DFT results

According to r2SCAN+D3(BJ)-ATM, orthorhombic SnSi3Ge4C8 (space group Fmm2, no. 42) (remark: doubtful: it includes the strain energy of another functional's geometry) has an energy of mixing ΔE_mix (reference states: SiGeC2 and SnGeC2, both in space group P-4m2) of 13.77 meV/atom.